DFT results

With r2SCAN meta-GGA, we obtain for La₅O₂NS₄ in C2/m (evaluated at temperature T = 300 K) a lattice thermal conductivity κL of an individual 100 nm crystallite along the a axis of 1.9 W/m-K, a κL along b in a single 100 nm grain of 3.2 W/m-K and a lattice thermal conductivity κL of an individual 100 nm crystallite along the c axis of 1.2 W/m-K.